Computed values

According to r²SCAN, MnGeO4 (I41md) has a density of 5.73 g/cm³, an energy above competing phases of 7 meV/atom and a cohesive energy of 4.98 eV/atom.
According to r2SCAN+rVV10, IrBi2O7 (Imma) has a density of 8.76 g/cm³, an energy above competing phases of 173 meV/atom, a cohesive energy of 4.11 eV/atom and a states at Fermi level of 0.22 per eV per atom.
At the r²SCAN level, YSi5 (P-3m1) shows a density of 3.15 g/cm³, an energy above competing phases of 100 meV/atom, a cohesive energy of 4.80 eV/atom and a states at Fermi level of 0.20 per eV per atom.
According to r²SCAN, Nb2CS (P-3m1) (NSP calculation) has a density of 6.09 g/cm³, a cohesive energy of 6.74 eV/atom and a states at Fermi level of 0.255 per eV per atom.
At the r2SCAN+rVV10 level, IrP2O5 (C2/c) shows a density of 5.48 g/cm³, an energy above competing phases of 281 meV/atom, a cohesive energy of 5.23 eV/atom and a states at Fermi level of 0.26 per eV per atom.
At the r²SCAN level, Sn4Ti2Pa2O13 (P1) shows a density of 6.30 g/cm³, an energy above competing phases of 86 meV/atom and a cohesive energy of 6.11 eV/atom.
At the r²SCAN level, Sn2MgY3 (Pmmn) shows a density of 5.28 g/cm³, an energy above competing phases of 56 meV/atom, a cohesive energy of 4.12 eV/atom and a states at Fermi level of 0.42 per eV per atom.
According to r²SCAN, Ga2Nb4C (Fd-3m) has a density of 8.18 g/cm³, an energy above competing phases of 54 meV/atom, a cohesive energy of 6.06 eV/atom and a states at Fermi level of 0.32 per eV per atom.
At the r2SCAN+U level, perovskite VDyO3 shows a density of 7.77 g/cm³ and an energy above competing phases of -59 meV/atom.
According to r²SCAN, chalcopyrite SnBeP2 has a density of 3.96 g/cm³, an energy above competing phases of 5 meV/atom and a cohesive energy of 3.75 eV/atom.
According to r²SCAN, Ir2PdBiO6 (Cmmm) has a density of 10.89 g/cm³, a cohesive energy of 4.66 eV/atom and a states at Fermi level of 0.443 per eV per atom.
At the r2SCAN+U+rVV10 level, VAgNO5 (P-1) shows a density of 4.30 g/cm³ and an energy above competing phases of 30 meV/atom.
According to r2SCAN+U, iron(II,III) oxide (C2/m) has a density of 5.02 g/cm³. In experiments on Fe3O4 (Fd-3m), the density is 5.18 g/cm³ (298 K).
At the r²SCAN level, La2Sr2O5 (Cmcm) shows a density of 5.62 g/cm³, an energy above competing phases of 57 meV/atom and a cohesive energy of 6.16 eV/atom.
According to r2SCAN+U+rVV10, WMn2CuO6 (P1) has a density of 6.73 g/cm³.
According to r²SCAN, InRuO4 (P2/c) has a density of 6.65 g/cm³, an energy above competing phases of -2 meV/atom and a cohesive energy of 4.72 eV/atom.
According to r2SCAN+rVV10, Rb2PbSn (C2/c) has a density of 4.75 g/cm³, an energy above competing phases of 19 meV/atom and a cohesive energy of 2.41 eV/atom.
According to r2SCAN+rVV10, PtScGe2As5 (P-1) has a density of 6.46 g/cm³, an energy above competing phases of 52 meV/atom, a cohesive energy of 4.28 eV/atom and a states at Fermi level of 0.04 per eV per atom.
According to r2SCAN+rVV10, Ta2HfO7 (Pnna) has a density of 8.97 g/cm³, an energy above competing phases of 38 meV/atom and a cohesive energy of 7.64 eV/atom.
According to r2SCAN+rVV10, Au3SbS3 (R3c) has a density of 8.74 g/cm³ and a cohesive energy of 3.50 eV/atom.
According to PBEsol, V2IrB (Cmcm) has a density of 11.22 g/cm³, an energy above competing phases of 209 meV/atom and a states at Fermi level of 0.43 per eV per atom.
At the r2SCAN+rVV10 level, AcSbS3 (P21/c) shows a density of 5.62 g/cm³, an energy above competing phases of -31 meV/atom and a cohesive energy of 4.64 eV/atom.
At the r2SCAN+U level, Cr2GeO5 (C2/c) shows a density of 5.41 g/cm³ and an energy above competing phases of 48 meV/atom.
At the r²SCAN level, TaAuO4 (C2/c) shows a density of 9.08 g/cm³, an energy above competing phases of 55 meV/atom and a cohesive energy of 5.60 eV/atom.
At the r²SCAN level, Ru4Pr8O19 (P-4) shows a density of 6.74 g/cm³ and an energy above competing phases of 59 meV/atom.
According to r²SCAN, Tc5Sr4O15 (P4/m) has a density of 5.97 g/cm³, an energy above competing phases of 27 meV/atom, a cohesive energy of 5.65 eV/atom and a states at Fermi level of 0.45 per eV per atom.
According to r²SCAN, Cd2Mg3O5 (P21/m) has a density of 5.62 g/cm³, an energy above competing phases of 78 meV/atom and a cohesive energy of 4.36 eV/atom.
At the r²SCAN level, BaGeTeO6 (P312) shows a density of 5.44 g/cm³, an energy above competing phases of -55 meV/atom and a cohesive energy of 4.76 eV/atom.
According to r²SCAN, Hf2ZnCaN4 (Pm) has a density of 8.67 g/cm³, an energy above competing phases of 79 meV/atom and a cohesive energy of 5.85 eV/atom.
According to r2SCAN+rVV10, PtNiZnMgS4 (P1) has a density of 5.68 g/cm³, an energy above competing phases of 185 meV/atom and a cohesive energy of 4.09 eV/atom.
According to r2SCAN+rVV10, ScFeSe3 (C2/m) has a density of 4.67 g/cm³, an energy above competing phases of 95 meV/atom and a cohesive energy of 4.53 eV/atom.
At the r²SCAN level, MoTaO4 (I41md) shows a density of 7.96 g/cm³, an energy above competing phases of 53 meV/atom and a cohesive energy of 6.70 eV/atom.